| formula | theory | energy referenced to the starting point [eV] |
|---|---|---|
| Si: silicon with 1 B and 2 P added, and 2 Si removed, in charge state +1, structure 8a707e | r2SCAN | -1.87 |